Calculated properties

r²SCAN predicts that the aluminum tin tantalum sulfide Al4Sn3Ta3S20 (P1, #1) has a ΔHf of -0.84 eV atom⁻¹. r²SCAN gives gallium vanadate (I-4, #82) a ΔHf of -2.29 eV atom⁻¹. r2SCAN (on a learned potential's structures, which DFT didn't relax again where its forces were small, with any size correction from that potential's own relaxations) gives AgF (P63/mmc) (ion: F, by: vacancy, directions: 3) a 3D F vacancy migration barrier of 0.66 eV. r²SCAN predicts that Cs2Ca2HfTa2O10 (P2_1/c, #14) has a net spin moment of 0.00 μ_B/atom. the study of a defect in DD-RSH-CAM (with r2SCAN's lattice and size correction) predicts that a H interstitial (H_i) in ilmenite-type magnesium metagermanate (R-3, #148) has a DD-RSH-CAM donor ionization energy of 1.28 eV, an EA − E_VBM of the defect (DD-RSH-CAM) of 6.58 eV, a DD-RSH-CAM energy separation between the deepest defect level and the nearer of the VBM and CBM of 1.28 eV and a DD-RSH-CAM formation energy of H_i⁺ at the VBM referenced to H2 gas of -3.51 eV. r²SCAN predicts that Mn2AsTe (P-6m2, #187) has a volumetric mass density of 6.22 g/cm3, an energy relative to competing phases of 124 meV atom⁻¹, a cohesive energy of 3.30 eV atom⁻¹ and a Fermi-level density of states of 0.41 per eV per atom. r²SCAN gives the hafnium tantalum tin carbide Hf6Ta3Sn4C6 (P6_3/mmc, #194) a B0 of 162 GPa. r²SCAN gives ordered Hf0.5Ti0.5Ir (P4/mmm, #123) a ΔHf of -0.93 eV atom⁻¹. r2SCAN+rVV10 gives Ta3WSe8 (Cm) a cell volume per atom of 21.8 Å³ per atom. r²SCAN predicts that the (001) facet of manganese palladium iodide Mn2Pd9I (P-4m2, #115) has a work function of 4.50 eV. r²SCAN predicts that manganese pyroarsenate (C2/c, #15) has a ΔHf of -1.64 eV atom⁻¹. an optimally tuned hybrid with spin-orbit coupling gives Na2ZnH2Te (Pnma, #62) a theoretical electronic band gap of 4.04 eV. HSE gives KNa2Ge3S6 (P-1, #2) a theoretical electronic band gap of 2.78 eV. HSE gives NaGdGe38Se8S32 (P-1, #2) a theoretical electronic band gap of 0.72 eV. r²SCAN predicts that the (11-20) facet of Fe-Co compound Fe3Co7 (R-3m, #166) has a r²SCAN ΔE_ads(O) of -0.77 eV. r²SCAN predicts that the W-Re-Ga compound W2ReGa (P4/nmm, #129) has a net spin moment of 0.00 μ_B/atom. r2SCAN+D4 predicts that Hg(NO3)2 (Ccce, #68) has a cell volume per atom of 10.9 Å³ per atom. r²SCAN gives the (301) surface of Rh11PdIn20Ga4Te4 (Amm2) (remark: on the Ga side of (301), C next to Rh, O to Ga and In) a DFT-r2SCAN reaction barrier for CO2 dissociation starting from the free molecule and clean surface of 0.59 eV, a r2SCAN CO2* dissociation barrier of 0.77 eV, a r2SCAN TS energy for CO2 dissociation relative to the gas-phase molecule and clean surface of 0.59 eV and a r²SCAN co-adsorption energy of adjacent CO2 fragments of -0.24 eV. r²SCAN predicts that the silver gold fluoride Ag2AuF (R3m, #160) (remark: +0.09 eV on another face) has a H2O adsorption energy minus NH3 adsorption energy with the r2SCAN meta-GGA functional of 0.58 eV. r²SCAN predicts that the (10-10) surface of Cu3Ta7O19 (P63/m) has a surface formation energy of 1.24 J/m^2. r2SCAN+rVV10 gives MgAl2ON2HF (P-3m1) a volumetric mass density of 2.86 g/cm3, an energy relative to competing phases of 89 meV atom⁻¹ and a cohesive energy of 5.25 eV atom⁻¹. r2SCAN+rVV10 gives the barium silver carbide BaAgC4 (P6/mmm, #191) a shear modulus of 53 GPa and an elastic modulus of 132 GPa. r²SCAN predicts that the (100) facet of potassium lithium lead oxide K7LiPb8O12 (P1, #1) has a surface formation energy of 0.38 J/m^2. r²SCAN predicts that Cs3W2Si2N8 (P-4m2, #115) has a B0 of 132 GPa. r²SCAN gives Hf4TaC4N (310) (I4/m, #87) a work function of 3.26 eV. r²SCAN gives NiGaSi (P4/nmm) a volumetric mass density of 6.28 g/cm3, an energy relative to competing phases of -4 meV atom⁻¹, a cohesive energy of 4.43 eV atom⁻¹ and a Fermi-level density of states of 0.30 per eV per atom. r²SCAN predicts that RbHf2ZrNbN5 (R3m, #160) has a cell volume per atom of 13.2 Å³ per atom. the RPA on formation and cohesion (on r2SCAN's orbitals) predicts that the Mg-Ag compound MgAg3 (I4/mmm, #139) has a RPA-calculated E_form of -0.14 eV atom⁻¹ and a RPA cohesive energy of 2.54 eV atom⁻¹. r²SCAN gives Hf4SiN3 (10-10) (P6_3/mmc, #194) a work function of 2.96 eV. r²SCAN predicts that the molybdenum osmium iridium boride MoOsIrB (P-3m1, #164) has a volumetric mass density of 15.83 g/cm3, a cohesive energy of 6.69 eV atom⁻¹ and a Fermi-level density of states of 0.583 per eV per atom. HSE predicts that ordered MgTe0.2Se0.8 (I4/m, #87) has a theoretical electronic band gap of 2.27 eV. r²SCAN gives the Sr-Zr-Tc-Bi compound SrZr4Tc3Bi (P4/nmm, #129) a ΔHf of -0.54 eV atom⁻¹.